Simulation summary

crystal, symmetry, case, method, remark, result
BaRhCoSnSi, Imm2, -, vdW-DF2, -, density of states N(E) averaged over approximately EF ± 0.2 eV 0.408 states/eV per atom
Pt2Co5Ni3, P3m1, under an applied pressure of 5 GPa, PBEsol, -, density of states N(E) averaged over approximately EF ± 0.2 eV 1.048 states/eV per atom; degree of spin polarisation around EF -68.28 %; maximum site-projected spin moment 1.815 Bohr magnetons
Ba2Ag4CuGe3, P-4m2, -, v2-sregTM, -, density of states N(E) averaged over approximately EF ± 0.2 eV 0.432 states/eV per atom
Na2TaBiSe6, R-3, -, PBEsol, doubtful, density of states N(E) averaged over approximately EF ± 0.2 eV 0.564 states/eV per atom
MgMnSi, P4/nmm, -, r2SCAN, -, density of states N(E) averaged over approximately EF ± 0.2 eV 0.517 states/eV per atom; degree of spin polarisation around EF -22.78 %; maximum site-projected spin moment 2.620 Bohr magnetons
SbS3, Cmcm, -, r2SCAN, -, density of states N(E) averaged over approximately EF ± 0.2 eV 0.523 states/eV per atom
Y8Ni, P-62m, -, MGGAC, -, density of states N(E) averaged over approximately EF ± 0.2 eV 1.233 states/eV per atom
Ga2GeN, P63/mmc, at 3 GPa, LDA (VWN), -, density of states N(E) averaged over approximately EF ± 0.2 eV 0.349 states/eV per atom
ScIrCo2, P4/mmm, -, LDA, -, density of states N(E) averaged over approximately EF ± 0.2 eV 1.332 states/eV per atom; average electron speed at the Fermi level 2.812 10⁵ m/s
SbGaSeTe2, R3m, -, r2SCAN+D3(BJ), -, density of states N(E) averaged over approximately EF ± 0.2 eV 0.100 states/eV per atom
Ba3TaS6, C2/m, -, PBEsol, -, density of states N(E) averaged over approximately EF ± 0.2 eV 0.853 states/eV per atom
Ti2CoNiSi2, R3m, -, PBEsol, -, density of states N(E) averaged over approximately EF ± 0.2 eV 0.669 states/eV per atom
In2Li2SrP2, R-3m, -, rMS-RPBEl, -, density of states N(E) averaged over approximately EF ± 0.2 eV 0.148 states/eV per atom
Mg3Al, I4/mmm, -, r2SCAN, -, density of states N(E) averaged over approximately EF ± 0.2 eV 0.383 states/eV per atom; average electron speed at the Fermi level 10.53 10⁵ m/s
NiAs-type niobium monosulfide, P63/mmc, -, HSE06, -, density of states N(E) averaged over approximately EF ± 0.2 eV 0.531 states/eV per atom; average electron speed at the Fermi level 6.710 10⁵ m/s
Hf2Ti2MoIr3, I-4m2, (001)-plane biaxial strain: -0.5%, PBEsol, "doubtful: the average over energy may be far from the value at the Fermi level itself, and can even change the other way", density of states N(E) averaged over approximately EF ± 0.2 eV 0.506 states/eV per atom